Computed values

Calculations on monoclinic Co2 Cu2 Ni3 (space group Cm) with HSE06 (remark: doubtful) yield an energy of mixing from Co5Cu2 and Ni5Cu2 in the C2/m structure of 10.25 meV/atom.